{"compound": "amorphous InGaZnO4 of low density (5.53 g/cm³)", "system": "Ga atom (bonded to 4 O; 3.97 Å from the defect) at interstitial H (charge +1; as a hydroxyl; nearest metals In at 2.5 Å, In at 2.6 Å, Ga at 2.9 Å, In at 3.2 Å and In at 3.5 Å)", "method": "r²SCAN", "remark": "such values missed their lab check; a learned potential made the glass", "quadrupole coupling C_Q of ⁷¹Ga [MHz]": 14.9, "field-gradient asymmetry η": 0.14}
{"compound": "amorphous Ga-Zn-O with Ga:Zn = 2:1", "system": "Ga atom (bonded to 4 O; 3.14 Å from the defect) at interstitial H (charge +1; as a hydroxyl; nearest metals Ga at 2.4 Å, Zn at 2.5 Å, Zn at 2.6 Å, Ga at 2.8 Å and Ga at 3.1 Å)", "method": "r²SCAN", "remark": "such values missed their lab check; a learned potential made the glass", "quadrupole coupling C_Q of ⁷¹Ga [MHz]": -22.7, "field-gradient asymmetry η": 0.85}
{"compound": "amorphous Ga-Zn oxide (Ga:Zn = 5:1)", "system": "Ga atom (bonded to 4 O; to 5 O without the defect; 3.85 Å from the defect) at an O vacancy holding two H (charge 0; as two H on metals; the missing O was bonded to 3 Ga; nearest metals Ga at 1.9 Å, Ga at 2.1 Å, Ga at 2.6 Å, Ga at 3.0 Å and Ga at 3.4 Å)", "method": "LAK on r2SCAN geometries", "remark": "such values missed their lab check; a learned potential made the glass", "quadrupole coupling C_Q of ⁷¹Ga [MHz]": 28.8}
{"compound": "amorphous In-Ga-Zn oxide (In:Ga:Zn = 1:4:1)", "system": "Ga atom (bonded to 5 O; 3.91 Å from the defect) at an O vacancy holding two H (charge +2; as one H on metal and a hydroxyl; the missing O was bonded to 1 In, 1 Ga and 2 Zn; nearest metals Zn at 1.9 Å, Zn at 2.0 Å, Ga at 2.2 Å, In at 2.4 Å and Ga at 3.5 Å)", "method": "HSE06 on r2SCAN geometries", "remark": "such values missed their lab check; a learned potential made the glass; the structure isn't a minimum in HSE06", "quadrupole coupling C_Q of ⁷¹Ga [MHz]": 22.8}
{"compound": "amorphous In-Ga-O with In:Ga = 1:5", "system": "Ga atom (bonded to 4 O; 3.56 Å from the defect) at interstitial H (charge +1; as a hydroxyl; nearest metals Ga at 2.4 Å, Ga at 2.5 Å, Ga at 2.6 Å, Ga at 2.8 Å and Ga at 3.1 Å)", "method": "r²SCAN", "remark": "such values missed their lab check; a learned potential made the glass; includes a lasting rearrangement of the glass", "quadrupole coupling C_Q of ⁷¹Ga [MHz]": 14.9, "field-gradient asymmetry η": 0.85}
{"compound": "Ga2O3 (amorphous)", "system": "Ga atom (bonded to 5 O; 3.62 Å from the defect) at an O vacancy with one H 3.0 Å away (charge -1; as H on metal; the missing O was bonded to 3 Ga; the metals nearest to the vacant site are Ga at 1.0 Å, Ga at 1.8 Å, Ga at 2.5 Å, Ga at 3.0 Å and Ga at 3.2 Å)", "method": "LAK on r2SCAN geometries", "remark": "such values missed their lab check; a learned potential made the glass; metals trap two of the electrons; includes a lasting rearrangement of the glass; the sign means little, as η is near 1", "quadrupole coupling C_Q of ⁷¹Ga [MHz]": 12.6}
{"compound": "amorphous In-Ga-O with In:Ga = 1:1", "system": "Ga atom (with a share of the trapped electrons; neighbours O at 1.88, 1.93, 2.01 and 2.31 Å; nearest metal Ga at 2.45 Å; 2.81 Å from the defect) at an O vacancy holding one H (charge -1; as H on metal; the missing O was bonded to 2 In and 2 Ga; nearest metals Ga at 2.3 Å, In at 2.3 Å, Ga at 2.5 Å, In at 2.7 Å and Ga at 2.8 Å)", "method": "HSE06 on r2SCAN geometries", "remark": "such values missed their lab check; a learned potential made the glass; it may ionize in a larger cell; metals trap two of the electrons, and in HSE06 such forms are almost never as stable as charge +1; the sign means little, as η is near 1", "quadrupole coupling C_Q of ⁷¹Ga [MHz]": -23.6, "field-gradient asymmetry η": 0.88}
{"compound": "amorphous 2:3:1 indium-gallium-zinc oxide", "system": "Ga atom (bonded to 4 O; 3.10 Å from the defect) at interstitial H (charge +1; as a hydroxyl; nearest metals Ga at 2.5 Å, In at 2.7 Å, In at 2.9 Å, Zn at 3.1 Å and Ga at 3.1 Å)", "method": "HSE06 on r2SCAN geometries", "remark": "such values missed their lab check; a learned potential made the glass", "quadrupole coupling C_Q of ⁷¹Ga [MHz]": -10.7}